First-principles data

| Crystal | Symmetry | Case | Functional | Remark | Result |
|---|---|---|---|---|---|
| ordered TaS0.75Se1.25 | Pm, No. 6 | (001)-plane biaxial strain: +1% | PBE+D3(BJ) | doubtful | DOS within ~0.4 eV of EF 0.620 states/eV per atom |
| Ta3Ru5B2 | P4/mbm, No. 127 | under uniaxial strain of -3.6% in the [110] direction | DFT (PBE) | - | DOS within ~0.4 eV of EF 0.297 states/eV per atom; E_strain 23.32 meV atom⁻¹; uniaxial stress (+ tensile, − compressive) -14.73 GPa |